Task: estimate the r2SCAN+rVV10 result for the ligand transfer F* + Al(C2H5)3 → C2H5* + AlF(C2H5)2, which hands C2H5 to a top Ga atom (originally bonded to 5 F) on GaF3(01-12) at its fivefold site (2.01 nm² cell).
Answer: bond length of the newly formed C–Ga bond in the product state 1.94 Å

Q: What does optB88-vdW//rev-vdW-DF2 give for SiClOCH3* → SiOCH3* + Cl* on Si-terminated ZrSi2(021) (c < a < b) (remark: not checked against measurements)?
A: The reaction energy at infinite separation of the adsorbed species is -0.64 eV.

Task: estimate the r2SCAN+rVV10 result for the ligand transfer F* + SiF2Cl2 → Cl* + SiF3Cl, which hands Cl to a top Hf atom (originally bonded to 5 F and 3 O) on fluorinated monoclinic HfO2(-111), with 18.3 F per nm² (1.31 nm² cell) (remark: the starting site has a lower form; the surface is metastable, as it has a lower form).
Answer: ZPE correction to Ea (from the adsorbed state) 0.00 eV, zero-point energy correction to the transition-state energy, relative to the separated reactants 0.02 eV and ΔZPE of adsorption before reaction 0.02 eV

Q: What does optB86b-vdW on r2SCAN geometries give for dissolved Ga in VN (P-6m2) (rich limits set by the pure elements or spontaneous vacancies, ignoring other compounds) (remark: not checked against measurements)?
A: The Q_int (equilibrium, V-rich, from the most stable site) is 7.60 eV and the Q_int (equilibrium, N-rich, from the most stable site) is 10.34 eV.

Task: estimate the RPBE//rev-vdW-DF2 result for bond cleavage in CH3CH(CH3)OH* yielding CH3C(CH3)OH* and H* on the (110) facet of Mo after preadsorption of 2.3 C5H4Et per nm² (1.75 nm² cell).
Answer: transition-state energy referenced to the vapour-phase reactant 2.07 eV

Q: What does DFT (LDA) give for cation-codoped polar orthorhombic ZrO2 containing Sc (3.12% of cation sites) and V (3.12% of cation sites) (stress-free, one quasi-random Zr30ScVO64 cell, lowest unconstrained path found for polarization reversal in 32 formula units) (remark: not checked against measurements; its saddle is one of uniform reversal)?
A: The switching barrier Eb is 20.7 meV per formula unit.

Task: estimate the rev-vdW-DF2 result for the reaction TiCpCl3* + Si* → TiCpCl2* + SiCl* on Si-terminated TiSi(210) (axes b < c < a) (remark: this method puts whole depositions too far uphill).
Answer: reaction energy at infinite separation of the adsorbed species -0.27 eV

Task: estimate the r2SCAN+rVV10 with HSE06 band edges result for a lead dopant on an indium site in InSb-I (remark: this method missed its lab check).
Answer: highest stable charge state 1 e and lower limit of the stable charge states 0.00 e

Q: What does DFT (r2SCAN) give for the nitrogen-boron pair (N_i–B_Ga) in wurtzite GaN (P63mc, no. 186) (charge -1, Cs symmetry, local vibrational mode: the 4th highest of 10)?
A: The ¹¹B→¹⁰B isotope shift of the harmonic frequency for the defect's B atom is 4.4 cm^-1 and the harmonic ¹⁴N → ¹⁵N isotope shift for an N atom 1.65 Å from the defect B atom is -17.8 cm^-1.

Q: What does transition-state theory on RPBE//r2SCAN+rVV10 give for the reaction O-Ge(OEt)3* + NH3 → O-Ge(NH2)(OEt)2* + EtOH (co-reactant's ligand exchange; following O-H* + Ge(OEt)4 → O-Ge(OEt)3* + EtOH; the grafted Ge is bonded to one O of the surface) on α-cristobalite SiO2(101) with a single-silanol surface concentration of 4.9 × 10¹⁴ cm⁻² (1.63 nm² cell) (remark: r2SCAN+rVV10 missed its lab check on barriers; a higher saddle may lie on the way)?
A: The log10(r/s⁻¹) per free site from the gas at 1 Torr and 100 °C is -7.7, the log10(r/s⁻¹) per free site from the gas at 1 Torr and 200 °C is -5.9, the log10(r/s⁻¹) per free site from the gas at 1 Torr and 300 °C is -4.8, the log10(r/s⁻¹) per free site from the gas at 1 Torr and 400 °C is -4.0, the log10 of the first-order rate constant in s⁻¹ for barrier crossing from the adsorbed state at 100 °C is -1.6 and the log10 of the first-order rate constant in s⁻¹ for barrier crossing from the adsorbed state at 200 °C is 1.1.

Task: estimate the r2SCAN on r2SCAN+rVV10 geometries result for HfS2 (P-3m1) with P on 1.04% of the S sites (3.1×10²⁰ cm⁻³) (bulk layered crystal, periodic array of neutral dopants, at the undoped r2SCAN+rVV10 lattice, no spin-orbit coupling) (remark: not checked against measurements).
Answer: computed first moment of the minority-spin P p-derived in-gap band, measured from the VBM 0.50 eV, computed minority-spin P p gap-level bottom above the VBM 0.47 eV, computed top of the minority-spin P p level in the gap above the valence band edge 0.53 eV, minority-spin in-gap P p level occupation 0.0 % and P character of the minority-spin P p level in the band gap 32 %

Q: What does r2SCAN+rVV10 give for the band of the bend of CH bonded to two C, Ir and Ru (the 2nd highest in wavenumber of 3 such; one mode per cell) at the reacting site after the step Ru(EtCp)2 → C14H17Ru* + H* (Ru(EtCp)2 dissociates at a C-H bond of an ethyl's CH3) on adsorbate-free Ir(111) (1.0 nm² cell) (remark: the product may have lower forms)?
A: The share of the assigned vibration in the band is 58 %.